First-principles data

HSE06 hybrid DFT gives a Fe-for-Y substitution in trigonal FOY (remark: less sure for a partly filled d or f shell; a charge may not be stable; the host's gap may be too narrow; this method missed its lab check) a transition level above valence band (+1/0) of 0.73 eV and a transition level below conduction band (+1/0) of 5.91 eV.
HSE06 ΔSCF on r2SCAN+rVV10 geometries predicts that a surface Si atom (bonded to 3 N and H; 0.4 Å below the adsorbate-free surface's top heavy atom; one of 2 alike) beside reacted B2H6 (split into B2H5 (on N and Si) and H (on Si)) on bare β-Si3N4(0001) (coverage 0.67 per nm²) (remark: its lab check passed, but had no case like this; the surface is metastable, as it has a lower form; other products may be lower) has a core-level Si 2p3/2 binding energy (from the vacuum level of the adsorbate-free surface, calibrated to one measured line) of 107.21 eV and a core-level Si 2p3/2 binding-energy shift (relative to the substrate's own line) of 0.40 eV.
r2SCAN meta-GGA gives ZrO2 + 6.25 at.% Tm (cation basis), orthorhombic Pbca, antipolar, with 1.56% of O sites empty to balance the dopant charge (fully relaxed Zr30Tm2O63 supercell, one special quasi-random structure) (remark: not checked against measurements) a shortest edge of the pseudocubic cell of 5.059 Å, a middle edge of the pseudocubic cell of 5.124 Å and a longest edge of the pseudocubic cell of 5.278 Å.
rev-vdW-DF2 on r2SCAN+rVV10 geometries predicts that the reaction Zn-O + HF → Zn-F + H-O of one molecule with one Zn-O bond in amorphous Zn2SiO4 (mean over 3 typical bonds) (remark: the same calculation in r2SCAN+rVV10 missed its lab check on reaction energies; a learned potential made the glass; the search is unsure in glasses with a metal; many such bonds gave no path; at some sites the attacked bond doesn't fully break) has a reaction energy (from the free gas and the empty glass, negative if favourable) of 0.74 eV.
r2SCAN+rVV10 on rescaled rev-vdW-DF2 geometries predicts that inward hopping of N atoms at the NiSi(010) surface with Ni/Si termination (b < a < c setting, least strongly bound atom of a 10.4 nm⁻² N adlayer (6/cell), the rest staying adsorbed, lowest-energy site ≤ 2.15 Å deep → lowest-energy site 2.15–4.3 Å deep) (remark: not checked against measurements; a host atom moved far off its site; metastable, as a structure with a displaced host atom lies lower; a whole plane shifted sideways, so it may depend on the slab's size; not the effective barrier, as the route passes a lower minimum that would trap the atom) has an energy of the saddle point relative to the starting site (without zero-point energy) of 1.73 eV.
dielectric-dependent r2SCAN hybrid on r2SCAN geometries predicts that interstitial cobalt atom at a 90° Shockley partial dislocation in Si (Fd-3m) (Burgers vector 1/6⟨112⟩, line along ⟨110⟩, glide plane (111), core structure: glide set, with the single-period reconstruction, one defect per 15.4 Å of line) (remark: the same calculation in r2SCAN missed its lab check; the clean core has a lower form, which was corrected for) has a binding energy to the dislocation (positive if they attract, Fermi level at mid-gap, charge 0 at the core and +1 in the bulk) of 0.46 eV.
rev-vdW-DF2 gives solid Ti(C16H29Si)(C7H7) (C16H29Si has SMILES Cc1c(C(C)C)c(C(C)C)c(C)[c-]1[Si](C)(C)C, C7H7 has SMILES C1=CC=C[CH-]C=C1) (molecular crystal, space group Cmce, 4 formula units per primitive cell, hypothetical packing copied from the Zr analogue) a mean Ti-C bond length of 2.275 Å, a shortest intermolecular H-H contact of 2.09 Å, a shortest intermolecular C-H contact of 2.75 Å and a shortest intermolecular C-C contact of 3.48 Å.
r2SCAN meta-GGA predicts that a Zn atom (bonded to 4 O; 2.96 Å from the defect) at an O vacancy holding two H (charge +2; as one H on metal and a hydroxyl; the missing O was bonded to 4 Zn; nearest metals Zn at 1.9 Å, Zn at 1.9 Å, Zn at 2.3 Å, Zn at 2.9 Å and Zn at 3.1 Å) in a-Ga-Zn-O (cation ratio Ga:Zn = 1:5) (remark: such values missed their lab check; a learned potential made the glass) has a quadrupole coupling C_Q of ⁶⁷Zn of 32.2 MHz and a field-gradient asymmetry η of 0.23.
RPBE//r2SCAN+rVV10 gives the reaction I* + H* → HI(g) (recombinative desorption) at an adatom and the nearest rest atom (Si-I and Ge-H) on otherwise adsorbate-free Si(111)-2×2 with adatoms (periodic surface cell, 1.54 nm²) (remark: r2SCAN+rVV10 missed its lab check on barriers; no saddle was found) an activation barrier of 1.76 eV.
r2SCAN+rVV10 gives a C atom (in C8H13Pt; bonded to H, 2 C and Pt; one of 4 alike) of the adsorbed product of the step Pt(MeCp)Me3 → Pt(MeCp)Me2* + Me* on bare Rh(111) (coverage 1.01 per nm²) (remark: the product may have lower forms) a bond length C-H of 1.08 Å, a shortest bond length C-C of 1.42 Å, a longest bond length C-C of 1.43 Å, a bond length C-Pt of 2.30 Å and a height above the adsorbate-free surface's top heavy atom of 5.5 Å.
r2SCAN+rVV10 on r2SCAN geometries predicts that one impact of a neutral 25 eV Ar atom on pristine amorphous Al2O3 surface (θin = 0°, aimed 0.1 Å from the topmost atom, here O, along a line 0.10 Å from O in the top level and 1.49 Å from Al 0.5 Å below the top level, surface at 0 K, at peak projectile force) (remark: not checked against measurements; one trajectory, not a mean; a learned potential made the glass) has a potential energy (relative to the slab at rest and the projectile far away) of 9.02 eV.
r2SCAN meta-GGA predicts that an In atom (bonded to 5 O; to 6 O without the defect; 2.31 Å from the defect) at an O vacancy (charge +2; the missing O was bonded to 2 In and 1 Ga; nearest metals Ga at 2.0 Å, In at 2.3 Å, In at 2.5 Å, Ga at 2.7 Å and In at 3.0 Å) in amorphous In-Ga oxide (In:Ga = 2:1) (remark: such values missed their lab check, which had only other elements; a learned potential made the glass; the sign means little, as η is near 1) has a quadrupole coupling C_Q of ¹¹⁵In of 196 MHz and a field-gradient asymmetry η of 0.94.